Simulation summary

* Ba-Ag-Cu compound Ba2AgCu [P2_1/m], (010) slab, 9.3 Å film: LDA mean density of states in a window of roughly ±0.2 eV centred on EF 0.768 states/eV per atom
* Pt2NiCu3 [C2/m], (100) surface, 11.7 Å film: r²SCAN+rVV10 (remark: doubtful: the average over energy may be far from the value at the Fermi level itself, and can even change the other way) mean density of states in a window of roughly ±0.2 eV centred on EF 0.633 states/eV per atom